Computed values

compound & symmetry & theory & result \\
\hline
Sr$_2$YCo$_2$GaO$_7$ & Ima2 & r²SCAN+U & field gradient Vzz (Co) 7.21 ×10²¹ V/m²; field gradient's asymmetry (Co) 0.97; quadrupole coupling size (Co) 73.2 MHz; highest NQR line (Co) 14.1 MHz; field gradient Vzz (Ga) -8.15 ×10²¹ V/m²; field gradient's asymmetry (Ga) 0.14 \\
K$_2$PdC$_2$ & P-3m1 & r2SCAN & field gradient Vzz (K) 2.79 ×10²¹ V/m²; field gradient's asymmetry (K) 0.00; quadrupole coupling size (K) 4.06 MHz; highest NQR line (K) 2.03 MHz; field gradient Vzz (C) -5.09 ×10²¹ V/m²; field gradient's asymmetry (C) 0.00 \\
K$_2$Fe(CO$_3$)(PO$_4$) & P2$_1$/m & r²SCAN+U & field gradient Vzz (C) 2.86 ×10²¹ V/m²; field gradient's asymmetry (C) 0.44; field gradient Vzz (P) -1.74 ×10²¹ V/m²; field gradient's asymmetry (P) 0.31 \\
MoRh$_4$Pt$_7$ & P-1 & r2SCAN & field gradient Vzz (Mo) 0.96 ×10²¹ V/m²; field gradient's asymmetry (Mo) 0.61; quadrupole coupling size (Mo) 0.511 MHz; highest NQR line (Mo) 0.144 MHz \\
Ti5Sn2Sb & Pbam & r2SCAN & field gradient Vzz (Sn) 6.27 ×10²¹ V/m²; field gradient's asymmetry (Sn) 0.03; field gradient Vzz (Sb) -16.3 ×10²¹ V/m²; field gradient's asymmetry (Sb) 0.58; quadrupole coupling size (Sb) 214 MHz; highest NQR line (Sb) 60.8 MHz \\
Sn$_4$SI$_6$ & C2/m & r²SCAN+rVV10 & field gradient Vzz (S) 2.00 ×10²¹ V/m²; field gradient's asymmetry (S) 0.28; quadrupole coupling size (S) 3.35 MHz; highest NQR line (S) 1.70 MHz \\
GdYO$_2$Br$_2$ & P4mm & r²SCAN+rVV10 & field gradient Vzz (O) 0.86 ×10²¹ V/m²; field gradient's asymmetry (O) 0.30; quadrupole coupling size (O) 0.535 MHz; highest NQR line (O) 0.158 MHz \\
ZnAl$_2$SiO$_6$ & C2/c & r2SCAN & field gradient Vzz (Zn) -6.57 ×10²¹ V/m²; field gradient's asymmetry (Zn) 0.25; quadrupole coupling size (Zn) 19.4 MHz; highest NQR line (Zn) 5.75 MHz; field gradient Vzz (Al) 2.54 ×10²¹ V/m²; field gradient's asymmetry (Al) 0.41 \\
SrY$_6$OsBr$_{12}$ & R-3 & r²SCAN+rVV10 & field gradient Vzz (Sr) -2.04 ×10²¹ V/m²; field gradient's asymmetry (Sr) 0.00; quadrupole coupling size (Sr) 15.0 MHz; highest NQR line (Sr) 2.50 MHz; field gradient Vzz (Y) -5.80 ×10²¹ V/m²; field gradient's asymmetry (Y) 0.46 \\
TlAgCu$_2$Br$_4$ & I222 & r²SCAN+rVV10 & field gradient Vzz (Tl) 2.79 ×10²¹ V/m²; field gradient's asymmetry (Tl) 0.18; field gradient Vzz (Ag) -2.91 ×10²¹ V/m²; field gradient's asymmetry (Ag) 0.19; field gradient Vzz (Cu) -6.97 ×10²¹ V/m²; field gradient's asymmetry (Cu) 0.21 \\
Ti3W(PO4)6 & R3 & r2SCAN & field gradient Vzz (W) 2.50 ×10²¹ V/m²; field gradient's asymmetry (W) 0.00 \\
Na5MoO4N & Cmcm & r2SCAN & field gradient Vzz (Mo) 9.81 ×10²¹ V/m²; field gradient's asymmetry (Mo) 0.23; quadrupole coupling size (Mo) 5.22 MHz; highest NQR line (Mo) 1.55 MHz; field gradient Vzz (O) 4.04 ×10²¹ V/m²; field gradient's asymmetry (O) 0.27 \\